DFT results

- the gas-phase ion-pair formation e⁻ + SiH2(OMe2) → SiH(OMe2)⁺ + H⁻ + e⁻: ωB97M-V//ωB97X-D3(BJ) (remark: not checked against measurements) thermodynamic threshold energy at 0 K 8.36 eV
- a-InZnO (In:Zn = 2:1), H atom (neighbours Zn at 1.80 Å (which has 4 O), In at 2.29 Å (5 O), In at 2.41 Å (4 O); nearest O at 2.33 and 2.47 Å) with the most spin in its sphere at an O vacancy holding two H (charge +1; as two H on metals; the missing O was bonded to 3 In and 1 Zn; nearest metals In at 2.2 Å, In at 2.2 Å, In at 2.5 Å, Zn at 2.6 Å and In at 3.3 Å): LAK on r2SCAN geometries (remark: a learned potential made the glass; the structure isn't a minimum in HSE06; this form is never the stable one in HSE06) ¹H Fermi contact hyperfine coupling 766 MHz, smallest-magnitude eigenvalue of the ¹H hyperfine matrix 763 MHz, A_mid(¹H) (hyperfine principal value of intermediate magnitude) 766 MHz, ¹H A-tensor principal value (largest by absolute value) 768 MHz
- SiCl(CH3)2* fragmentation step giving SiClCH3* + CH3* on an Co(0001) slab: RPBE//rev-vdW-DF2 (remark: not checked against measurements) ΔE_rxn (species adsorbed separately) 0.19 eV
- surface reaction SiH2F2* → SiHF2* + H* on the Si-terminated PtSi(011) surface (axes b < a < c): rev-vdW-DF2 d(Si–H) at the transition state for the bond being cleaved 1.68 Å, ν‡ (magnitude of the imaginary frequency, fixed slab) 181 cm-1, net Bader charge of the adsorbate at the transition state -0.24 e, ZPE(TS) − ZPE(reactant state) -0.08 eV
- GeCl4 adsorbed on a β-Si3N4(0001) surface terminated with 6.0 NH2 nm⁻² and 6.0 NH nm⁻², undissociated, 0.67 molecules/nm²: ωB97M-V//r2SCAN+rVV10 (remark: not checked against measurements; a bond of the surface opens) adsorption energy E_ads (negative = exothermic) -0.57 eV
- the reaction CHCHCHC* → CCHCHC* + H* on Ir(211): optB88-vdW//rev-vdW-DF2 (remark: the same calculation in rev-vdW-DF2 missed its lab check; the barrier may be far too high, as the path may not begin at the reactant's lowest pose) activation energy from the adsorbed reactant 0.73 eV
- initially clean Ru(0001) after adsorption of 4.0 H atoms per nm², lateral cell area of 0.76 nm²: rev-vdW-DF2//r2SCAN+rVV10 (remark: r2SCAN+rVV10 missed its lab check on level shifts) work function 5.25 eV, modification-induced work function change, ΔΦ 0.02 eV
- Pt2Al3 (space group P-3m1), Pt–vacancy pair on the Al sublattice: PBEsol + transition-state theory with r2SCAN vibrations (remark: the same calculation in r2SCAN missed its lab check on diffusion in compounds; its lowest form is 2 × Al vacancy plus Pt interstitial) log10 of the defect diffusivity in the basal plane in cm²/s at 300 °C -11.2